* gaseous SiH2(CO)⁻, doublet, anion of: carbonyldihydridosilicon: ωB97X-D3(BJ) stockholder (Hirshfeld) charge on Si -0.27 e, Hirshfeld net atomic charge on each hydrogen -0.14 e, total Hirshfeld charge of the carbon monoxide ligand -0.44 e, Hirshfeld spin population on the Si atom 0.18, minimum Hirshfeld atomic spin population ρ$_s$(H) 0.00, maximum Hirshfeld net spin (α − β) at any one hydrogen centre 0.02
* gaseous Si(O)HMe⁻, doublet, anion of: hydrido(methyl)oxosilicon: ωB97X-D3(BJ) stockholder (Hirshfeld) charge on Si 0.01 e, stockholder (Hirshfeld) charge on O -0.62 e, Hirshfeld charge q of the H atom bonded only to the central Si -0.15 e, charge on the methyl ligand from Hirshfeld population analysis -0.24 e, Hirshfeld spin population on the Si atom 0.66, Hirshfeld spin population on the O atom 0.17